DFT results

MnCaSb2 (P4/nmm), (100) facet, 10.7 Å film | mBEEF (remark: not the ground state; doubtful: it includes the strain energy of another functional's geometry) | surface energy γ 0.90 J/m^2
C40 TaSi2, (11-20) facet, 10.3 Å film | DFT-LDA (remark: doubtful: it includes the strain energy of another functional's geometry) | surface energy γ 2.70 J/m^2
SnCo3Nb2 (P63/mmc), (10-10) facet, 4.3 Å film | r2SCAN meta-GGA | surface energy γ 2.44 J/m^2
Ni5Si (P-62m), (10-10) surface, 11.0 Å film | HSE06 hybrid DFT (remark: doubtful: it includes the strain energy of another functional's geometry) | surface energy γ 2.33 J/m^2
ZnCaGe (P-6m2), (11-20) facet, 6.3 Å film | DFT-LDA (remark: doubtful: it includes the strain energy of another functional's geometry) | surface energy γ 1.40 J/m^2
Mn4NbZr (P-3m1), (10-10) facet, 4.2 Å film | r²SCAN+rVV10 (remark: doubtful: it includes the strain energy of another functional's geometry) | surface energy γ 2.24 J/m^2
NiNbSi2 (P4/nmm), (100) facet, 7.1 Å film | HSE06 hybrid DFT (remark: doubtful: it includes the strain energy of another functional's geometry) | surface energy γ 2.56 J/m^2
Na5H4F (C2/m), (110) surface, 9.5 Å film | PET-MAD-S 1.6 (machine-learned potential) | surface energy γ 0.69 J/m^2
LaCu2InO4 (P-3m1), (11-20) surface, 7.2 Å film | r²SCAN+rVV10 | surface energy γ 0.76 J/m^2
YIrZn (Cmcm), (100) surface, 6.2 Å film | r²SCAN+SOC (remark: doubtful: it includes the strain energy of another functional's geometry) | surface energy γ 1.50 J/m^2
Ga2BAs2Sb (Imm2), (100) facet, 9.7 Å film | DFT-LDA (remark: doubtful: it includes the strain energy of another functional's geometry) | surface energy γ 0.87 J/m^2
YSc2S3 (P-3m1), (11-20) surface, 5.6 Å film | SOGGA (remark: doubtful: it includes the strain energy of another functional's geometry) | surface energy γ 1.17 J/m^2